Crystal; Case; Method; Remark; Result
glassy SiO₂; one HF molecule, single-cell bottleneck in a ring containing 10 silicon and 10 oxygen atoms, center-to-nearest-atom distance 2.52 Å in the pristine glass, closest approach 2.42 Å between H and O; rev-vdW-DF2 on r2SCAN+rVV10 geometries; "not checked against measurements; a learned potential made the glass; a lower path may be missing"; "barrier to permeation (highest point of the easiest path through the glass, relative to the free gas) -0.23 eV; barrier to diffusion (highest point of the easiest path through the glass, relative to the lowest site) 0.18 eV"
amorphous carbon-doped silicon oxide (SiCOH) with a methyl/Si molar ratio of one third (represented by Si₃₀C₁₀O₅₅H₃₀); one CO2 molecule, bottleneck of one cell, d(center–nearest atom) = 2.33 Å in the unperturbed host, guest–host d_min = 2.23 Å for O···H; r2SCAN+rVV10; "not checked against measurements; the glass is a bond-switching model"; "barrier to permeation (highest point of the easiest path through the glass, relative to the free gas) -0.12 eV; barrier to diffusion (highest point of the easiest path through the glass, relative to the lowest site) 0.29 eV; zero-point correction to the barrier to permeation 0.02 eV"
glassy Si₄O₅N₂; one NO molecule, passing through one cell's bottleneck, a ring of 6 Si, 1 N and 5 O, centre 1.97 Å from the closest atom of the undisturbed matrix, closest approach of guest N to host O 2.33 Å; r2SCAN+rVV10; "not checked against measurements; a learned potential made the glass; the search can miss sites where the gas takes an electron or reacts"; "barrier to permeation (highest point of the easiest path through the glass, relative to the free gas) 1.24 eV; barrier to diffusion (highest point of the easiest path through the glass, relative to the lowest site) 1.62 eV; zero-point correction to the barrier to permeation 0.06 eV"
carbon-doped oxide (SiCOH) with two CH3 for every three Si (amorphous Si₂₇C₁₈O₄₅H₅₄ model); one N2 molecule, bottleneck of one cell, d(center–nearest atom) = 1.9 Å in the unperturbed host, guest–host d_min = 2.29 Å for N···H; PBE0-D3(BJ) on r2SCAN+rVV10 geometries; "not checked against measurements; the glass is a bond-switching model"; "barrier to permeation (highest point of the easiest path through the glass, relative to the free gas) 0.54 eV; barrier to diffusion (highest point of the easiest path through the glass, relative to the lowest site) 0.70 eV"
hydrogenated a-SiCN containing 21 atom % H (Si₄₆N₃₂C₂₆H₂₈ supercell); one Xe atom, at the bottleneck of one simulation cell, in a ring of 9 Si, 4 C and 5 N atoms, centered 1.3 Å from the nearest atom of the unperturbed glass, shortest contact Xe–H 2.36 Å; r2SCAN on r2SCAN+rVV10 geometries; "not checked against measurements; the glass is a bond-switching model"; "barrier to permeation (highest point of the easiest path through the glass, relative to the free gas) 5.22 eV; barrier to diffusion (highest point of the easiest path through the glass, relative to the lowest site) 3.82 eV"
hydrogenated amorphous silicon nitride (SiN:H) with 20% H (modelled as Si44N62H26); one NO molecule, at one cell's bottleneck, in a ring of 8 Si and 8 N atoms, centred 1.18 Å from the nearest atom of the undisturbed glass, closest contact N to N 1.94 Å; rev-vdW-DF2 on r2SCAN+rVV10 geometries; "not checked against measurements; the glass is a bond-switching model; the search can miss sites where the gas takes an electron or reacts; for the intact gas, which may also react with the glass; the gas is partly an ion, which semilocal DFT favours"; "barrier to permeation (highest point of the easiest path through the glass, relative to the free gas) 1.35 eV; barrier to diffusion (highest point of the easiest path through the glass, relative to the lowest site) 1.44 eV"
hydrogenated amorphous silicon, with 10% H (modelled as H12Si108); one H2O molecule, at one cell's bottleneck, in a ring of 10 Si atoms, centred 1.92 Å from the nearest atom of the undisturbed glass, closest contact O to Si 1.86 Å; r2SCAN+rVV10; "not checked against measurements; a learned potential made the glass; for the intact gas, which may also react with the glass; the gas is partly an ion, which semilocal DFT favours; a lower path may be missing"; "barrier to permeation (highest point of the easiest path through the glass, relative to the free gas) 3.25 eV; barrier to diffusion (highest point of the easiest path through the glass, relative to the lowest site) 3.82 eV; zero-point correction to the barrier to permeation 0.00 eV"
amorphous SiOC (9 at.% C, no H, modeled as Si₄₂C₁₀O₆₄); one triplet O2 molecule, site: one cell's bottleneck, ring: 12 Si, 1 C, 11 O, center to nearest atom of undisturbed glass: 2.94 Å, shortest contact: O–O 2.63 Å; rev-vdW-DF2 on r2SCAN+rVV10 geometries; "not checked against measurements; the glass is a bond-switching model; the search can miss sites where the gas takes an electron or reacts; the barrier is only a lower bound for its path"; "barrier to permeation (highest point of the easiest path through the glass, relative to the free gas) 0.08 eV; barrier to diffusion (highest point of the easiest path through the glass, relative to the lowest site) 0.33 eV"
CH₂-bridged OSG (SiCOH) with CH₂ at 25% of the bridging sites (modeled as Si₃₂C₁₆O₄₈H₃₂); one Cl2 molecule; PBE0-D3(BJ) on r2SCAN+rVV10 geometries; "not checked against measurements; the glass is a bond-switching model; for the intact gas, which may also react with the glass; may be too low, as a cell with no path isn't counted; in some cells one of the path's saddles is unconfirmed, so the barrier may be too low"; "barrier to permeation (highest point of the easiest path through the glass, relative to the free gas, median over 2 cells) 2.34 eV; barrier to diffusion (highest point of the easiest path through the glass, relative to the lowest site, median over 2 cells) 2.82 eV"
Si₃₂P₄O₇₄ supercell representing PSG with Si/P = 8; one N2 molecule, bottleneck of one cell, ring = 6 Si + 1 P + 7 O, d(bottleneck center–nearest atom) = 1.99 Å in the unperturbed host, guest–host d_min = 2.55 Å for N···O; r2SCAN on r2SCAN+rVV10 geometries; "not checked against measurements; the glass is a bond-switching model"; "barrier to permeation (highest point of the easiest path through the glass, relative to the free gas) 1.44 eV; barrier to diffusion (highest point of the easiest path through the glass, relative to the lowest site) 1.48 eV"
glassy AlN; one Ne atom, single-cell bottleneck in a ring containing 5 aluminum and 5 nitrogen atoms, center-to-nearest-atom distance 1.32 Å in the pristine glass, closest approach 2.22 Å between Ne and N; r2SCAN on r2SCAN+rVV10 geometries; "not checked against measurements; a learned potential made the glass; bonds of the glass change"; "barrier to permeation (highest point of the easiest path through the glass, relative to the free gas) 3.83 eV; barrier to diffusion (highest point of the easiest path through the glass, relative to the lowest site) 2.65 eV"
amorphous SiOCN with 11% H (modelled as Si40O40N18C10H14); one CO molecule, at one cell's bottleneck, in a ring of 11 Si, 1 C, 3 N and 7 O atoms, centred 2.24 Å from the nearest atom of the undisturbed glass, closest contact C to H 2.34 Å; PBE0-D3(BJ) on r2SCAN+rVV10 geometries; "not checked against measurements; the glass is a bond-switching model; for the intact gas, which may also react with the glass"; "barrier to permeation (highest point of the easiest path through the glass, relative to the free gas) 0.10 eV; barrier to diffusion (highest point of the easiest path through the glass, relative to the lowest site) 0.48 eV"
amorphous SiBCN with 8% H (modelled as Si28B24N54C8H10); one N2 molecule, at one cell's bottleneck, centred 1.69 Å from the nearest atom of the undisturbed glass, closest contact N to H 1.77 Å; PBE0-D3(BJ) on r2SCAN+rVV10 geometries; "not checked against measurements; the glass is a bond-switching model; for the intact gas, which may also react with the glass; what the saddle joins is unconfirmed; the top is approximate, as no saddle converged"; "barrier to permeation (highest point of the easiest path through the glass, relative to the free gas) 0.68 eV; barrier to diffusion (highest point of the easiest path through the glass, relative to the lowest site) 1.01 eV"
amorphous C₉₆H₅₄ (a-C:H, [H] = 36 at.%); one H2O molecule, diffusion bottleneck of a single cell, 24-atom C ring, center 1.65 Å from the nearest atom of the guest-free host, shortest contact d(H–C) = 1.77 Å; r2SCAN on r2SCAN+rVV10 geometries; "not checked against measurements; the glass is a bond-switching model; for the intact gas, which may also react with the glass"; "barrier to permeation (highest point of the easiest path through the glass, relative to the free gas) 0.78 eV; barrier to diffusion (highest point of the easiest path through the glass, relative to the lowest site) 1.15 eV"
hydrogenated amorphous silicon carbonitride (SiCN:H) with 39% H (modelled as Si36N22C28H54); one Ar atom, at one cell's bottleneck, centred 1.81 Å from the nearest atom of the undisturbed glass, closest contact Ar to H 2.62 Å; r2SCAN+rVV10; "not checked against measurements; the glass is a bond-switching model"; "barrier to permeation (highest point of the easiest path through the glass, relative to the free gas) 0.20 eV; barrier to diffusion (highest point of the easiest path through the glass, relative to the lowest site) 0.44 eV; zero-point correction to the barrier to permeation 0.01 eV"